Computed values

Compound	Functional	Remark	Base-10 logarithm of the desorption rate constant in s⁻¹ at 200 °C	Base-10 logarithm of the desorption rate constant in s⁻¹ at 300 °C	Base-10 logarithm of the desorption rate constant in s⁻¹ at 400 °C
CH3CH2CH2CH3 on Ir(111)	detailed balance with unit sticking on r2SCAN+rVV10//rev-vdW-DF2	the same calculation in rev-vdW-DF2 missed its lab check on binding energies	8.5	9.7	10.6
SiCl2 on Ru(0001)	detailed balance with unit sticking on r2SCAN+rVV10//rev-vdW-DF2	the same calculation in rev-vdW-DF2 missed its lab check on binding energies	-23.8	-16.7	-11.8
MoO2I on Si-terminated h-MoSi2(10-11)	detailed balance with unit sticking on rev-vdW-DF2	this method missed its lab check on binding energies	-32.3	-23.4	-17.1
CH3NCH2 on Mo(110)	detailed balance with unit sticking on r2SCAN+rVV10//rev-vdW-DF2	the same calculation in rev-vdW-DF2 missed its lab check on binding energies	-13.1	-7.7	-4.0
H2O on Rh(111)	detailed balance with unit sticking on optB88-vdW//rev-vdW-DF2	the same calculation in rev-vdW-DF2 missed its lab check on binding energies	10.0	10.7	11.2
TiF4 adspecies on the Si termination of C54 TiSi2(111)	detailed balance with unit sticking on optB88-vdW//rev-vdW-DF2	the same calculation in rev-vdW-DF2 missed its lab check on binding energies	12.2	12.6	12.8
BH2Cl on W(110)	detailed balance with unit sticking on optB88-vdW//rev-vdW-DF2	the same calculation in rev-vdW-DF2 missed its lab check on binding energies	-10.9	-6.0	-2.6